{"formula": "RhCl2I···SiH2ClI product complex formed by gas-phase ligand exchange between RhCl3 and SiH2I2", "case": "calculated as a singlet", "xc": "ωB97X-D3(BJ)", "rhodium–silicon interatomic distance for the additional bond joining the reactants [angstrom]": 2.38, "MBO of the extra Rh–Si bond between the two reactants": 0.56, "rhodium–hydrogen interatomic distance for the additional bond joining the reactants [angstrom]": 1.67, "MBO of the extra Rh–H bond between the two reactants": 0.38, "rhodium–iodine interatomic distance for the additional bond joining the reactants [angstrom]": 2.77, "MBO of the extra Rh–I bond between the two reactants": 0.45}